Task: estimate the DFT-r2SCAN result for FeBON in Pmc21.
Answer: B/G ratio 1.76, longitudinal sound velocity vL 9.16 km/s, transverse acoustic velocity 5.21 km/s, mean sound speed 5.80 km/s, Debye temperature 862 K and minimum lattice thermal conductivity 2.7 W/m-K